Calculated properties

[DFT-HSE06] HfSn2PtS8 in #12, +3% isotropic strain within the (100) plane: calculated bandgap = 1.54 eV
[DFT-PBEsol] Ba2AuCu in Fm-3m: ħω_p (directional average) = 5.248 eV, direction-averaged ρλ = 10.96 10⁻¹⁶ Ω m², polycrystalline Poisson's ratio ν (Hill average) = 0.309, polycrystalline longitudinal sound velocity = 2.655 km/s, polycrystalline shear wave velocity = 1.396 km/s, Debye temperature ΘD from the average sound velocity = 150.9 K
[GW (G0W0@r2SCAN)] K2Na2PbO4 in #12: calculated bandgap = 2.29 eV
[PET-OMat-S (machine-learned potential)] CaHfPt2 in #123: stiffness matrix element C44 = 33.70 GPa, polycrystalline Poisson's ratio ν (Hill average) = 0.333, polycrystalline longitudinal sound velocity = 3.476 km/s, polycrystalline shear wave velocity = 1.740 km/s, Debye temperature ΘD from the average sound velocity = 212.8 K
[DFT-r2SCAN] CaPb4S5 in I4/m: mean atomic volume = 26.0 Å³ per atom
[TM] Ga2Al4N3As3 in #8 (remark: doubtful: it includes the strain energy of another functional's geometry): formation enthalpy = -0.45 eV per atom
[DFT-HSE06] ScCuCoGa in #216: calculated bandgap = 0.00 eV
[PET-MAD-S 1.6 (machine-learned potential)] Sc2N in #186, +3.6% isotropic strain within the (11-20) plane: E(ε) − E(0) = 26.82 meV/atom, average in-plane normal stress (+ tensile, − compressive) = 7.106 GPa
[MS0] W3MoRu2 in #65: N(E) within ~0.2 eV of EF = 0.772 states/eV per atom
[DFT-HSE06] ScAl5N6 in #115, +0.8% isotropic strain within the (110) plane: calculated lowest direct bandgap = 3.933 eV
[DFT-PBEsol] In2Al2PAs3 in #115, +2% (110) biaxial strain, out-of-plane dimension fixed: E(ε) − E(0) = 8.655 meV/atom, average in-plane normal stress (+ tensile, − compressive) = 2.707 GPa
[HSE03+SOC] Li2HgBr2I2 in #1: wavenumber of the lowest-lying optical phonon at the Brillouin zone centre (negative if imaginary) = 33.89 1/cm
[DFT-r2SCAN] Ca2Ni3 in #164, in the unit cell of Sr2Ni3: N(E) within ~0.2 eV of EF = 0.889 states/eV per atom
[PET-MAD-S 1.6 (machine-learned potential)] BaPH in #160: mean atomic volume = 24.5 Å³ per atom
[DFT (LDA)] Sc3HfAl2C2 in #156: N(E) within ~0.2 eV of EF = 0.662 states/eV per atom
[DFT-PBEsol] GdCuO2 in #194: unit-cell parameter a = 3.590 Å, unit cell dimension c = 11.25 Å, theoretical density = 6.688 g cm⁻³, nearest-neighbor distance averaged over all atoms = 1.923 Å, minimum first-shell distance around Cu = 1.794 Å, largest Cu–ligand distance in the first coordination shell = 1.794 Å